When the gas-phase ion-pair formation e⁻ + MoMeCl4 → MoMeCl3⁺ + Cl⁻ + e⁻ is calculated with CCSD(T)//ωB97X-D3(BJ) (remark: not checked against measurements; some of this molecule's thresholds have a large triples correction), the thermochemical threshold energy at 0 K is 7.05 eV.